Computed values

Task: estimate the r2SCAN-D4/SMD//B3LYP-D4 result for the aqueous cleavage of the Si-Si bond of SiF3-SiH2CH3 (a cluster model of carbon-doped silicon) by HF (3 further explicit waters, etchant at 1 mol/L, associative path) (remark: this method missed its lab check).
Answer: ΔG(separated reactants → reactant complex) at 25 °C 26.4 kJ/mol, first transition-state free energy with respect to infinitely separated reactants (silicon–fluorine bond formation and hydrogen transfer, 25 °C) 22.7 kJ/mol, ΔGIM relative to the sum of the isolated reactants (adduct intermediate, T = 25 °C) 9.9 kJ/mol, TS2 free energy relative to the sum of the isolated reactants (Si-Si breaking, transfer of 2 H, T = 25 °C) 102.7 kJ/mol and Gibbs free energy of the product complex relative to the separated reactants at 25 °C -106.0 kJ/mol

Q: What does ωB97M-V/SMD//B3LYP-D4 with no outer waters give for AsO(C₆H₄O₂)⁻ (aq) (trigonal pyramidal, singlet, ligand bound by 2 phenolic O; ligand, in any protonation state: catecholate)?
A: The intrinsic atomic orbital (IAO) charge of the As atom is 1.27 e, the ligand IAO charge, catecholate is -1.15 e and the oxo ligand charge (IAO) is -1.12 e.

Q: What does r2SCAN+rVV10 give for the ligand transfer F* + Sn(acac)2 → acac* + SnF(acac), which hands acac to a top Mg atom (originally bonded to 5 F) on MgF₂ (110) (1.58 nm² surface cell) (remark: not checked against measurements)?
A: The E_ads before reaction (negative = bound) is -1.45 eV, the overall reaction energy, separated reactants to separated products is -0.58 eV, the reaction energy to the adsorbed products, referenced to the separated reactants, excluding desorption is -1.03 eV and the energy of the desorbed gaseous product relative to its adsorbed state is 0.45 eV.

Task: estimate the r2SCAN+rVV10 result for the reaction Ge2H6(g) → GeH3* + GeH3* (dissociative adsorption; GeH3 goes to the Ge atom and GeH3 to the Sn atom) at neighbouring atoms of two dimers in one row (bare Ge and bare Sn) on otherwise H-covered Ge(001) with a (2×1) reconstruction (2.56 nm² surface cell) (remark: this method missed its lab check on barriers; a lower path may exist).
Answer: activation barrier from the adsorbed state 0.77 eV, transition-state energy relative to the separated reactants 0.21 eV, energy barrier of the reverse step 2.25 eV and energetic span of the reaction path (largest rise from any state to a later one) 0.77 eV

Task: estimate the r2SCAN+rVV10//rev-vdW-DF2 result for Rh(100) slab with a CO adsorbate layer (surface cell area 1.16 nm²).
Answer: coverage-averaged adsorption energy at 12.0/nm², per adsorbate, negative when stable -2.12 eV and coverage-averaged adsorption energy at 13.8/nm², per adsorbate, negative when stable -2.01 eV

Task: estimate the rev-vdW-DF2 result for the reaction Cu(CF3C(O)CC(CF3)O)(hfac)* → Cu(hfac)* + CF3C(O)CC(CF3)O* on Al/Cu-terminated η2-CuAl(001) (axes b < c < a) (hfac: hexafluoroacetylacetonate) (remark: this method missed its lab check; only an estimate, as no saddle converged).
Answer: Ea from the adsorbed reactant 0.65 eV

Task: estimate the HSE result for Cr on Ge's site in diamond-cubic Ge (Fd-3m) (at the measured lattice, charge -1, spin 3/2, about C3v symmetry, nucleus: Ge with 3 Ge at 2.42 to 2.46 Å and 1 Cr at 2.46 Å, 2.46 Å from the atom with the most spin, mean of 3 alike) (remark: may be spin-contaminated; sensitive to the k-mesh; the isotropic part lacks core polarization).
Answer: a_iso(⁷³Ge) 31.8 MHz and ⁷³Ge axial hyperfine parameter b (defined by A∥ = a + 2b) 2.47 MHz

Task: estimate the r2SCAN on HSE06 geometries result for a Mg–N defect pair (Mg_Ti–N_O) in anatase TiO₂ (charge 0, spin 1/2, about Cs symmetry, nucleus: N with 1 O at 1.36 Å and 2 Ti at 1.95 to 2.02 Å, part of the defect and with the most spin) (remark: the sign means little, as η is near 1).
Answer: ¹⁴N NQCC -4.92 MHz

Task: estimate the TASK on r2SCAN+rVV10 geometries result for a shorted capacitor of monoclinic (P21/c) Hf0.5Zr0.5O2 (001) between RuAl(110) electrodes (8 cation planes thick, ordered alloy, clamped to the polar phase's lattice, twofold axis a along the polar phase's long axis, CsCl-type RuAl strained to fit the film, abrupt single-domain model) (remark: the same calculation in HSE06 missed its lab check).
Answer: n-type Schottky barrier height ΦBn (mean of the two interfaces) 1.63 eV and mean VBO of the two electrode interfaces (EF − EV) 3.52 eV

Task: estimate the RPBE//rev-vdW-DF2 result for SiH₃N(CH₃)₂ adsorbed on the Si-terminated Mo₃Si(110) surface pre-covered by 7.4 Br nm⁻² (surface cell area 1.35 nm²) (remark: a rough estimate, and no saddle; the path's top lies elsewhere).
Answer: adlayer penetration energy, referenced to the gas-phase molecule 2.11 eV

Task: estimate the r2SCAN+rVV10 result for a surface Al atom (bonded to 4 O; 2.2 Å below the adsorbate-free surface's top heavy atom) beside intact adsorbed pyridine on bare amorphous Al2O3 (coverage 0.90 per nm²) (remark: one small patch, and a learned potential made the glass; a bond of the surface opens).
Answer: length of the shortest aluminum–oxygen bond 1.73 Å and Al-O bond length (max) 1.81 Å

Q: What does rev-vdW-DF2 give for the reaction Mo(CH3C(CH2)(CH3)N)((CH3)3CN)(N(CH3)2)2* → Mo((CH3)3CN)(N(CH3)2)2* + CH3C(CH2)(CH3)N* on Si-terminated Mo5Si3(110) (remark: this method puts whole depositions too far uphill)?
A: The energy of reaction with all species adsorbed separately is -1.21 eV.